{"formula": "Ga3B2NP4", "sg": "R3m", "case": "(11-20) surface plane, 6.9 Å film", "xc": "HSE06", "remark": "doubtful: it includes the strain energy of another functional's geometry", "surface energy σ [J m⁻²]": 0.71}
{"formula": "SrCuSi3", "sg": "I4mm", "case": "Ge substituting for Si (5-fold site), 1 in 27", "xc": "PBEsol", "density of states N(E) averaged over approximately EF ± 0.4 eV [states/eV per atom]": 0.229}